Computed values

In2Al4P3As3 (P3m1) by HSE06 -> calculated band gap 1.44 eV
C18H4I4N4S4 (P-1), at a pressure of 4 GPa by LDA -> hole mass (harmonic mean over directions) 1.366 m_e
C7H7BrN2S (P-1) by LDA -> calculated band gap 3.10 eV
Cu2Ni3Sn2 (C2/m), at a pressure of 9 GPa by PBEsol -> calculated band gap 0.00 eV
Hf2Ag2ZnF14 (C2/m) by r²SCAN -> shortest distance from F to its first shell of neighbours 1.978 Å, longest distance from F to its first shell of neighbours 2.139 Å
Cr2CuN (Pmmn) by r²SCAN -> density of states within about 0.2 eV of the Fermi level 0.828 states/eV per atom
La2Ag2Cu (C2/m) by r²SCAN -> mean distance from the Ag site to its first shell of neighbours 3.122 Å
Sc2MnCuIn4 (Amm2) by PBEsol -> formation energy -0.20 eV/atom
PdFeCl4 (I-4), spin-parallel state by sX-LDA -> magnetic moment 0.67 μB/atom
TaNi4Al3 (P4/mmm) by PBEsol -> density of states within about 0.2 eV of the Fermi level 0.641 states/eV per atom, shear modulus (Hill average) 71.49 GPa, Young's modulus (Hill average) 190.3 GPa, elastic constant C11 228.9 GPa, elastic constant C12 168.1 GPa, elastic constant C13 165.2 GPa
Li3Mg (Fm-3m), on the lattice of Li3Tl by PBEsol -> bulk modulus 28 GPa
Mg2Be2ZnTe5 (R3m), at a pressure of 1 GPa by MACE-MPA-0 (machine-learned potential) -> volume 22.3 Å³/atom
Hf4Co2Cu (R-3m), -2.4% uniaxial deformation along [0001] by PBEsol -> volume 16.9 Å³/atom
Y3PdIn5 (P-62m), -1.5% uniaxial deformation along [1-100] by PBEsol -> calculated band gap 0.00 eV
NbRu3 (I4/mmm), -3.6% uniaxial strain along [001], other dimensions held by SevenNet-l3i5 (machine-learned potential) -> energy relative to the unstrained cell 18.48 meV/atom, uniaxial stress, positive in tension -11.38 GPa
LiOsP2O6 (R3m) by HSE06 -> magnetic moment 0.30 μB/atom
ZrSnSe2S2 (P-4), (110) biaxial strain, ε = +1.6% by r²SCAN -> lattice constant c 10.82 Å, density 3.749 g/cm³, mean distance to the nearest neighbour 2.468 Å, shortest distance from S to its first shell of neighbours 2.408 Å, longest distance from S to its first shell of neighbours 2.427 Å, strain normal to the (110) plane -1.436 %
Sr2FeIr4Ge3 (P-4m2), uniaxially strained by +1.5% along [110], zero transverse strain by r²SCAN -> density of states within about 0.2 eV of the Fermi level 0.492 states/eV per atom, spin polarisation near the Fermi level -28.60 %, largest spin moment on one atom 3.257 μB, energy relative to the unstrained cell 2.662 meV/atom, uniaxial stress, positive in tension 3.136 GPa
Au2ZnGa3 (Pn-3m) by PBEsol (remark: doubtful) -> density of states within about 0.4 eV of the Fermi level 0.345 states/eV per atom
fcc Ar (Fm-3m) by CHGNet 0.3.0+D3(BJ) (machine-learned potential) -> volume 40.5 Å³/atom
ScAlO3 (P63/mmc) by GW (G₀W₀@PBEsol) -> calculated smallest direct gap 5.037 eV
LiCdBr3 (C2/m) by vdW-DF3-opt1 -> electron effective mass 0.36 m_e
MnFeHfSi2 (I-4m2) by LDA -> orbital moment of the most magnetic element 0.031 μB, Poisson's ratio (Hill average) 0.334, longitudinal speed of sound in a polycrystal 5.933 km/s, transverse speed of sound in a polycrystal 2.961 km/s, elastic Debye temperature 418.5 K
MnRhCoGe (F-43m), +2% uniaxial strain along [111] by PET-OMat-S (machine-learned potential) -> volume 13.1 Å³/atom